Simulation summary

- cubic NbAgCo₄ (No. 216): GGA-PBEsol bulk modulus K 222 GPa
- tetragonal Al₄NP₂Sb (No. 115): MACE-MPA-0 (machine-learned potential) V/N 19 A^3/atom
- tetragonal Ca₂SrHf₂O₇ (No. 139): HSE volumetric mass density 6.251 g/cm³, average distance from each atom to its closest neighbor 2.138 angstrom, a-axis length 4.095 angstrom, unit-cell parameter c 20.17 angstrom, average of the 9 shortest interatomic distances from the Ca site 2.725 angstrom
- CoMo3 (Immm), +1% uniaxial strain along [001]: r²SCAN net magnetization 0.5 μB per atom